Relaxed structures from a DFT study of Hf at the Σ17 (530)[001] symmetric tilt grain boundary in bcc Mo

They can include metastable forms and reference structures, such as a clean host or a free molecule. Learned potentials proposed many of the starting structures, and made any amorphous part.

A slab (HfMo143), relaxed in r2SCAN with the first 24 atoms held:
144
Lattice="9.4523 0 0 4.7262 9.186 0 0 0 38.2" pbc="T T F"
Mo 6.023 6.921 17.161
Mo 9.173 6.921 17.161
Mo 12.324 6.921 17.161
Mo 4.504 4.785 17.497
Mo 7.655 4.785 17.497
Mo 10.805 4.785 17.497
Mo 2.467 2.535 18.453
Mo 5.617 2.535 18.453
Mo 8.768 2.535 18.453
Mo 0.922 0.34 18.576
Mo 4.073 0.34 18.576
Mo 7.224 0.34 18.576
Mo 3.309 4.919 19.626
Mo 6.46 4.919 19.626
Mo 9.611 4.919 19.626
Mo 4.865 7.111 19.786
Mo 8.016 7.111 19.786
Mo 11.166 7.111 19.786
Mo 2.136 0.156 20.697
Mo 5.287 0.156 20.697
Mo 8.438 0.156 20.697
Mo 3.657 2.296 21.05
Mo 6.808 2.296 21.05
Mo 9.958 2.296 21.05
Mo 4.354 4.058 6.492
Mo 7.505 4.057 6.492
Mo 10.655 4.057 6.492
Mo 2.773 2.1 6.912
Mo 5.924 2.1 6.912
Mo 9.075 2.1 6.912
Mo 5.923 9.107 7.47
Mo 9.073 9.107 7.47
Mo 12.224 9.107 7.47
Mo 4.345 6.978 7.934
Mo 7.496 6.978 7.934
Mo 10.647 6.979 7.934
Mo 2.772 4.777 8.415
Mo 5.923 4.777 8.415
Mo 9.074 4.777 8.415
Mo 4.349 2.585 9.036
Mo 7.5 2.585 9.036
Mo 10.65 2.585 9.036
Mo 2.77 0.432 9.539
Mo 5.921 0.432 9.539
Mo 9.071 0.432 9.539
Mo 5.922 7.447 10.055
Mo 9.073 7.447 10.055
Mo 12.224 7.447 10.055
Mo 4.35 5.301 10.603
Mo 7.501 5.301 10.603
Mo 10.652 5.301 10.603
Mo 2.771 3.144 11.17
Mo 5.921 3.144 11.171
Mo 9.072 3.144 11.17
Mo 1.195 0.974 11.714
Mo 4.346 0.974 11.714
Mo 7.497 0.974 11.714
Mo 4.346 8.009 12.229
Mo 7.497 8.009 12.229
Mo 10.648 8.009 12.229
Mo 5.926 5.856 12.776
Mo 9.077 5.856 12.776
Mo 12.227 5.856 12.776
Mo 4.348 3.685 13.319
Mo 7.499 3.685 13.319
Mo 10.65 3.685 13.319
Mo 2.766 1.529 13.872
Mo 5.916 1.529 13.872
Mo 9.067 1.529 13.872
Mo 5.919 8.548 14.402
Mo 9.069 8.548 14.402
Mo 12.22 8.548 14.402
Mo 4.373 6.406 14.928
Mo 7.523 6.406 14.927
Mo 10.674 6.406 14.927
Mo 2.801 4.208 15.452
Mo 5.952 4.208 15.452
Mo 9.103 4.208 15.452
Mo 1.131 2.083 16.061
Mo 4.282 2.083 16.062
Mo 7.432 2.083 16.062
Mo 7.426 9.074 16.515
Mo 10.576 9.075 16.516
Mo 13.727 9.075 16.515
Mo 5.073 4.44 21.68
Mo 8.225 4.441 21.68
Mo 11.374 4.441 21.681
Mo 3.503 6.64 22.15
Mo 6.654 6.641 22.15
Mo 9.804 6.64 22.145
Mo 5.164 8.764 22.74
Mo 8.314 8.766 22.746
Mo 11.466 8.767 22.746
Mo 2.011 1.772 23.276
Mo 5.161 1.774 23.279
Mo 8.313 1.773 23.277
Mo 3.56 3.918 23.798
Mo 6.711 3.918 23.798
Mo 9.862 3.922 23.798
Mo 5.132 6.083 24.33
Mo 8.284 6.082 24.33
Mo 11.433 6.083 24.33
Mo 6.716 8.242 24.891
Mo 9.865 8.237 24.884
Mo 13.014 8.241 24.891
Mo 3.567 1.225 25.427
Mo 6.716 1.225 25.427
Mo 9.868 1.227 25.421
Mo 1.986 3.373 25.975
Mo 5.137 3.38 25.973
Mo 8.287 3.374 25.977
Mo 3.561 5.53 26.488
Mo 6.712 5.529 26.487
Mo 9.862 5.536 26.503
Mo 5.136 7.697 27.031
Mo 8.29 7.692 27.031
Mo 11.436 7.694 27.03
Mo 1.987 0.664 27.61
Mo 5.14 0.668 27.582
Mo 8.291 0.664 27.611
Mo 3.556 2.83 28.142
Mo 6.716 2.832 28.143
Mo 9.864 2.817 28.149
Mo 5.134 4.993 28.663
Mo 8.29 4.988 28.658
Mo 11.434 4.989 28.657
Mo 6.715 7.132 29.169
Mo 13.016 7.133 29.168
Mo 9.866 7.176 29.23
Mo 3.547 0.153 29.748
Mo 6.727 0.155 29.749
Mo 0.411 0.15 29.787
Mo 5.138 2.312 30.245
Mo 1.978 2.363 30.272
Mo 8.292 2.36 30.275
Mo 9.863 4.442 30.746
Mo 3.563 4.492 30.738
Mo 6.714 4.493 30.738
Mo 8.272 6.607 31.284
Mo 11.458 6.61 31.28
Mo 5.137 6.661 31.3
Mo 6.745 8.569 31.717
Mo 12.995 8.584 31.713
Hf 9.863 8.853 31.937

A slab (HfMo143), relaxed in r2SCAN with the first 24 atoms held:
144
Lattice="9.4523 0 0 4.7262 9.186 0 0 0 38.2" pbc="T T F"
Mo 6.023 6.921 17.161
Mo 9.173 6.921 17.161
Mo 12.324 6.921 17.161
Mo 4.504 4.785 17.497
Mo 7.655 4.785 17.497
Mo 10.805 4.785 17.497
Mo 2.467 2.535 18.453
Mo 5.617 2.535 18.453
Mo 8.768 2.535 18.453
Mo 0.922 0.34 18.576
Mo 4.073 0.34 18.576
Mo 7.224 0.34 18.576
Mo 3.309 4.919 19.626
Mo 6.46 4.919 19.626
Mo 9.611 4.919 19.626
Mo 4.865 7.111 19.786
Mo 8.016 7.111 19.786
Mo 11.166 7.111 19.786
Mo 2.136 0.156 20.697
Mo 5.287 0.156 20.697
Mo 8.438 0.156 20.697
Mo 3.657 2.296 21.05
Mo 6.808 2.296 21.05
Mo 9.958 2.296 21.05
Mo 4.354 4.058 6.493
Mo 7.504 4.057 6.492
Mo 10.655 4.057 6.492
Mo 2.773 2.1 6.912
Mo 5.924 2.1 6.912
Mo 9.075 2.1 6.912
Mo 5.922 9.107 7.471
Mo 9.073 9.107 7.471
Mo 12.224 9.107 7.471
Mo 4.345 6.978 7.935
Mo 7.496 6.978 7.935
Mo 10.647 6.978 7.935
Mo 2.772 4.777 8.416
Mo 5.923 4.778 8.416
Mo 9.074 4.777 8.416
Mo 4.348 2.585 9.036
Mo 7.499 2.585 9.036
Mo 10.65 2.585 9.036
Mo 2.77 0.432 9.54
Mo 5.921 0.432 9.54
Mo 9.071 0.432 9.54
Mo 5.922 7.447 10.055
Mo 9.073 7.447 10.055
Mo 12.224 7.447 10.055
Mo 4.35 5.301 10.603
Mo 7.501 5.301 10.603
Mo 10.652 5.301 10.603
Mo 2.771 3.144 11.171
Mo 5.921 3.144 11.171
Mo 9.072 3.144 11.171
Mo 1.195 0.974 11.714
Mo 4.346 0.974 11.714
Mo 7.496 0.974 11.714
Mo 4.346 8.009 12.229
Mo 7.497 8.009 12.23
Mo 10.647 8.009 12.23
Mo 5.926 5.856 12.777
Mo 9.076 5.856 12.777
Mo 12.227 5.856 12.776
Mo 4.348 3.685 13.319
Mo 7.499 3.685 13.319
Mo 10.65 3.685 13.319
Mo 2.765 1.529 13.872
Mo 5.916 1.529 13.872
Mo 9.067 1.529 13.872
Mo 5.919 8.548 14.403
Mo 9.069 8.548 14.403
Mo 12.22 8.548 14.403
Mo 4.372 6.406 14.927
Mo 7.523 6.406 14.927
Mo 10.674 6.406 14.928
Mo 2.802 4.208 15.452
Mo 5.953 4.208 15.452
Mo 9.103 4.208 15.453
Mo 1.131 2.083 16.062
Mo 4.282 2.083 16.062
Mo 7.432 2.083 16.062
Mo 7.426 9.074 16.515
Mo 10.577 9.075 16.516
Mo 13.727 9.074 16.515
Mo 5.074 4.441 21.681
Mo 8.224 4.441 21.682
Mo 11.375 4.442 21.681
Mo 3.504 6.638 22.146
Mo 6.655 6.642 22.144
Mo 9.807 6.638 22.146
Mo 5.166 8.763 22.746
Mo 8.317 8.764 22.747
Mo 11.467 8.764 22.745
Mo 2.012 1.773 23.275
Mo 5.162 1.775 23.281
Mo 8.315 1.776 23.281
Mo 3.562 3.917 23.804
Mo 6.714 3.918 23.793
Mo 9.866 3.917 23.805
Mo 5.136 6.078 24.332
Mo 8.288 6.078 24.332
Mo 11.437 6.082 24.332
Mo 6.719 8.243 24.886
Mo 9.869 8.239 24.881
Mo 13.02 8.239 24.881
Mo 3.566 1.223 25.425
Mo 6.719 1.226 25.427
Mo 9.872 1.221 25.425
Mo 1.989 3.376 25.973
Mo 5.136 3.378 25.987
Mo 8.294 3.377 25.986
Mo 3.56 5.533 26.493
Mo 6.714 5.527 26.485
Mo 9.866 5.532 26.493
Mo 5.14 7.696 27.018
Mo 8.29 7.696 27.02
Mo 11.441 7.693 27.034
Mo 1.992 0.692 27.625
Mo 5.147 0.666 27.59
Mo 8.29 0.666 27.589
Mo 3.576 2.82 28.144
Mo 9.859 2.818 28.144
Mo 6.717 2.817 28.152
Mo 5.14 5.003 28.667
Mo 8.289 5 28.666
Mo 11.44 4.962 28.69
Mo 6.72 7.136 29.157
Mo 9.874 7.155 29.164
Mo 13.019 7.157 29.164
Mo 0.389 0.103 29.755
Mo 3.593 0.103 29.756
Mo 6.718 0.148 29.779
Mo 5.136 2.356 30.255
Mo 8.29 2.357 30.255
Hf 1.989 2.291 30.56
Mo 6.718 4.485 30.732
Mo 3.63 4.571 30.748
Mo 9.805 4.572 30.749
Mo 5.149 6.655 31.321
Mo 8.287 6.655 31.325
Mo 11.444 6.67 31.305
Mo 6.723 8.544 31.733
Mo 9.871 8.642 31.699
Mo 13.028 8.647 31.697

A slab (HfMo143), relaxed in r2SCAN with the first 24 atoms held:
144
Lattice="9.4523 0 0 4.7262 9.186 0 0 0 38.2" pbc="T T F"
Mo 6.023 6.921 17.161
Mo 9.173 6.921 17.161
Mo 12.324 6.921 17.161
Mo 4.504 4.785 17.497
Mo 7.655 4.785 17.497
Mo 10.805 4.785 17.497
Mo 2.467 2.535 18.453
Mo 5.617 2.535 18.453
Mo 8.768 2.535 18.453
Mo 0.922 0.34 18.576
Mo 4.073 0.34 18.576
Mo 7.224 0.34 18.576
Mo 3.309 4.919 19.626
Mo 6.46 4.919 19.626
Mo 9.611 4.919 19.626
Mo 4.865 7.111 19.786
Mo 8.016 7.111 19.786
Mo 11.166 7.111 19.786
Mo 2.136 0.156 20.697
Mo 5.287 0.156 20.697
Mo 8.438 0.156 20.697
Mo 3.657 2.296 21.05
Mo 6.808 2.296 21.05
Mo 9.958 2.296 21.05
Mo 4.354 4.057 6.492
Mo 7.505 4.057 6.492
Mo 10.655 4.057 6.492
Mo 2.773 2.1 6.912
Mo 5.924 2.1 6.912
Mo 9.075 2.1 6.912
Mo 5.922 9.107 7.471
Mo 9.073 9.107 7.471
Mo 12.224 9.107 7.471
Mo 4.345 6.978 7.934
Mo 7.496 6.978 7.934
Mo 10.647 6.978 7.934
Mo 2.773 4.777 8.416
Mo 5.923 4.777 8.416
Mo 9.074 4.777 8.416
Mo 4.349 2.585 9.036
Mo 7.5 2.585 9.036
Mo 10.65 2.585 9.036
Mo 2.77 0.432 9.54
Mo 5.921 0.432 9.54
Mo 9.071 0.432 9.54
Mo 5.922 7.447 10.055
Mo 9.073 7.447 10.055
Mo 12.224 7.447 10.055
Mo 4.35 5.301 10.603
Mo 7.501 5.301 10.603
Mo 10.652 5.301 10.603
Mo 2.771 3.144 11.171
Mo 5.921 3.144 11.171
Mo 9.072 3.144 11.171
Mo 1.195 0.974 11.714
Mo 4.346 0.974 11.714
Mo 7.497 0.974 11.714
Mo 4.346 8.009 12.229
Mo 7.497 8.009 12.23
Mo 10.648 8.009 12.229
Mo 5.926 5.856 12.777
Mo 9.077 5.856 12.777
Mo 12.227 5.856 12.777
Mo 4.348 3.685 13.319
Mo 7.499 3.685 13.319
Mo 10.65 3.684 13.319
Mo 2.766 1.529 13.872
Mo 5.916 1.529 13.872
Mo 9.067 1.529 13.872
Mo 5.919 8.548 14.402
Mo 9.069 8.548 14.402
Mo 12.22 8.548 14.403
Mo 4.373 6.406 14.927
Mo 7.523 6.406 14.927
Mo 10.674 6.406 14.927
Mo 2.802 4.208 15.453
Mo 5.953 4.208 15.453
Mo 9.103 4.209 15.453
Mo 1.131 2.083 16.062
Mo 4.282 2.083 16.062
Mo 7.433 2.083 16.062
Mo 7.426 9.075 16.515
Mo 10.577 9.074 16.516
Mo 13.727 9.075 16.515
Mo 5.072 4.44 21.674
Mo 8.223 4.442 21.68
Mo 11.374 4.443 21.68
Mo 3.502 6.64 22.146
Mo 6.652 6.639 22.147
Mo 9.803 6.639 22.151
Mo 5.164 8.77 22.745
Mo 8.315 8.765 22.745
Mo 11.465 8.765 22.745
Mo 2.011 1.775 23.276
Mo 5.162 1.776 23.274
Mo 8.313 1.774 23.278
Mo 3.56 3.922 23.804
Mo 6.713 3.921 23.805
Mo 9.863 3.917 23.801
Mo 5.135 6.085 24.322
Mo 8.286 6.083 24.334
Mo 11.433 6.084 24.335
Mo 6.715 8.235 24.884
Mo 9.866 8.239 24.886
Mo 13.015 8.234 24.884
Mo 3.567 1.228 25.421
Mo 6.717 1.227 25.422
Mo 9.868 1.23 25.431
Mo 1.983 3.381 25.973
Mo 5.138 3.384 25.972
Mo 8.291 3.382 25.975
Mo 3.558 5.528 26.5
Mo 6.712 5.529 26.5
Mo 9.862 5.524 26.489
Mo 5.137 7.699 27.026
Mo 8.29 7.703 27.032
Mo 11.438 7.703 27.034
Mo 1.991 0.67 27.577
Mo 5.14 0.67 27.591
Mo 8.289 0.67 27.575
Mo 3.562 2.824 28.139
Mo 6.714 2.823 28.139
Mo 9.865 2.841 28.186
Mo 5.136 4.995 28.665
Mo 8.28 4.992 28.67
Mo 11.446 4.992 28.67
Mo 9.866 7.109 29.187
Mo 6.713 7.153 29.165
Mo 13.019 7.153 29.165
Mo 0.413 0.141 29.76
Mo 3.576 0.162 29.765
Mo 6.7 0.164 29.767
Mo 2.054 2.274 30.246
Mo 8.219 2.272 30.248
Mo 5.136 2.355 30.261
Mo 3.553 4.498 30.742
Mo 6.721 4.495 30.74
Hf 9.864 4.41 31.038
Mo 5.136 6.66 31.289
Mo 8.243 6.723 31.299
Mo 11.479 6.724 31.301
Mo 6.688 8.648 31.708
Mo 9.868 8.675 31.7
Mo 13.045 8.652 31.707

A slab (HfMo143), relaxed in r2SCAN with the first 24 atoms held:
144
Lattice="9.4523 0 0 4.7262 9.186 0 0 0 38.2" pbc="T T F"
Mo 6.023 6.921 17.161
Mo 9.173 6.921 17.161
Mo 12.324 6.921 17.161
Mo 4.504 4.785 17.497
Mo 7.655 4.785 17.497
Mo 10.805 4.785 17.497
Mo 2.467 2.535 18.453
Mo 5.617 2.535 18.453
Mo 8.768 2.535 18.453
Mo 0.922 0.34 18.576
Mo 4.073 0.34 18.576
Mo 7.224 0.34 18.576
Mo 3.309 4.919 19.626
Mo 6.46 4.919 19.626
Mo 9.611 4.919 19.626
Mo 4.865 7.111 19.786
Mo 8.016 7.111 19.786
Mo 11.166 7.111 19.786
Mo 2.136 0.156 20.697
Mo 5.287 0.156 20.697
Mo 8.438 0.156 20.697
Mo 3.657 2.296 21.05
Mo 6.808 2.296 21.05
Mo 9.958 2.296 21.05
Mo 4.354 4.056 6.492
Mo 7.505 4.056 6.492
Mo 10.655 4.056 6.492
Mo 2.773 2.099 6.912
Mo 5.924 2.099 6.912
Mo 9.075 2.099 6.912
Mo 5.922 9.106 7.471
Mo 9.073 9.106 7.471
Mo 12.224 9.106 7.471
Mo 4.345 6.977 7.934
Mo 7.496 6.978 7.934
Mo 10.647 6.978 7.934
Mo 2.773 4.777 8.416
Mo 5.923 4.777 8.416
Mo 9.074 4.777 8.416
Mo 4.349 2.585 9.036
Mo 7.5 2.585 9.036
Mo 10.65 2.585 9.037
Mo 2.77 0.432 9.54
Mo 5.921 0.432 9.54
Mo 9.072 0.432 9.54
Mo 5.922 7.446 10.055
Mo 9.073 7.446 10.055
Mo 12.224 7.446 10.055
Mo 4.35 5.301 10.603
Mo 7.501 5.301 10.603
Mo 10.652 5.301 10.603
Mo 2.771 3.143 11.171
Mo 5.922 3.143 11.171
Mo 9.073 3.143 11.171
Mo 1.195 0.973 11.714
Mo 4.346 0.973 11.714
Mo 7.497 0.973 11.714
Mo 4.346 8.009 12.229
Mo 7.497 8.009 12.23
Mo 10.648 8.009 12.229
Mo 5.926 5.856 12.777
Mo 9.077 5.856 12.777
Mo 12.227 5.856 12.777
Mo 4.348 3.684 13.319
Mo 7.499 3.684 13.319
Mo 10.65 3.684 13.319
Mo 2.766 1.529 13.872
Mo 5.916 1.528 13.872
Mo 9.067 1.529 13.872
Mo 5.919 8.548 14.403
Mo 9.069 8.548 14.402
Mo 12.22 8.548 14.403
Mo 4.373 6.405 14.927
Mo 7.524 6.405 14.927
Mo 10.674 6.405 14.927
Mo 2.802 4.208 15.453
Mo 5.953 4.208 15.452
Mo 9.103 4.208 15.453
Mo 1.131 2.083 16.062
Mo 4.282 2.083 16.062
Mo 7.433 2.083 16.062
Mo 7.426 9.074 16.515
Mo 10.577 9.074 16.516
Mo 13.727 9.074 16.515
Mo 5.074 4.445 21.682
Mo 8.225 4.445 21.679
Mo 11.376 4.444 21.682
Mo 3.502 6.639 22.142
Mo 6.654 6.641 22.148
Mo 9.805 6.641 22.148
Mo 5.165 8.767 22.747
Mo 8.316 8.767 22.747
Mo 11.468 8.766 22.746
Mo 2.014 1.775 23.274
Mo 5.163 1.775 23.273
Mo 8.315 1.779 23.273
Mo 3.563 3.919 23.8
Mo 6.714 3.918 23.8
Mo 9.864 3.918 23.8
Mo 5.137 6.086 24.336
Mo 8.286 6.085 24.332
Mo 11.437 6.085 24.336
Mo 6.719 8.24 24.888
Mo 9.866 8.24 24.888
Mo 13.018 8.239 24.872
Mo 3.568 1.225 25.423
Mo 6.719 1.222 25.427
Mo 9.868 1.222 25.427
Mo 1.987 3.379 25.971
Mo 5.141 3.378 25.97
Mo 8.29 3.389 25.978
Mo 3.564 5.531 26.488
Mo 6.716 5.531 26.493
Mo 9.861 5.531 26.492
Mo 5.144 7.695 27.041
Mo 8.291 7.699 27.037
Mo 11.437 7.694 27.042
Mo 1.996 0.676 27.589
Mo 5.142 0.678 27.591
Mo 8.294 0.67 27.569
Mo 3.564 2.819 28.148
Mo 6.727 2.824 28.141
Mo 9.855 2.824 28.14
Mo 5.138 4.986 28.663
Mo 8.289 5.013 28.697
Mo 11.439 4.985 28.664
Mo 6.708 7.147 29.173
Mo 9.882 7.149 29.173
Mo 13.019 7.136 29.164
Mo 3.567 0.119 29.798
Mo 0.408 0.152 29.764
Mo 6.725 0.157 29.765
Mo 2.002 2.345 30.265
Mo 5.124 2.349 30.267
Mo 8.292 2.37 30.262
Mo 6.668 4.425 30.742
Mo 9.915 4.426 30.741
Mo 3.563 4.491 30.747
Mo 5.13 6.657 31.277
Mo 11.45 6.666 31.28
Hf 8.289 6.612 31.529
Mo 13.025 8.539 31.75
Mo 6.6 8.845 31.669
Mo 9.989 8.84 31.669
